DFT results

[MACE-MPA-0 (machine-learned potential)] Ba3Ti2S6 (barium titanium sulfide) in No. 139, biaxial ε_∥ = +1%, (001) plane (remark: without LO-TO splitting): highest zone-center phonon = 323 cm⁻¹